Computed values

formula; case; theory; remark; result
am-SiO₂ with a surface OH concentration of 4.1 per nm²; "surface O atom (bonded to Si, and to S of the adsorbate; 2.3 Å below the adsorbate-free surface's top heavy atom) beside adsorbed atomic S, coverage 0.69 per nm²"; r2SCAN ΔSCF on r2SCAN+rVV10 geometries; "its lab check passed, but had no case like this; one small patch, and a learned potential made the glass; the surface is metastable, as it has a lower form; a bond of the surface opens"; "O 1s BE (vs. E_vac of the adsorbate-free surface, one-point calibration to experiment) 538.47 eV; E_B(O 1s) − E_B(substrate O 1s) 0.27 eV; O 1s BE shift from the substrate line (initial-state part only) 0.78 eV; relaxation contribution to the O 1s chemical shift with respect to the substrate peak -0.51 eV"
reduced-density amorphous InGaZnO₄ (ρ = 4.75 g cm⁻³); "Ga atom (neighbours O at 1.79, 1.82, 1.85 and 1.95 Å; nearest metal Zn at 3.12 Å), defect-free, quenched sample 4"; HSE06 ΔSCF on r2SCAN geometries; "not checked against measurements; a learned potential made the glass"; Ga 2p binding energy relative to the average for gallium in the defect-free film 0.25 eV